## Mg₂CaCl₆ [C2/m, monoclinic], 2D slab, layer count 2
PBE+D3(BJ) results
ionization energy: 8.12 eV